Simulation summary

r2SCAN+rVV10 gives a loss peak (mostly the O-H stretch of OH bonded to Si) in the infrared difference spectrum (after less before, reacting groups only, field normal to the surface, 20 cm-1 line width) of the step O-SiMe3* + SiH2Cl2 → O-SiH2Cl* + SiMe3Cl (earlier: SiMe3(NMe2) binds at O-H and loses NMe2 as HNMe2) on (101) surface of α-cristobalite SiO₂ with 4.9 Q³ silanols/nm² (simulation cell of 1.6 nm²) (remark: such values missed their lab check in r2SCAN+rVV10; the product may have lower forms) a wave number (harmonic) of 3783 cm^-1.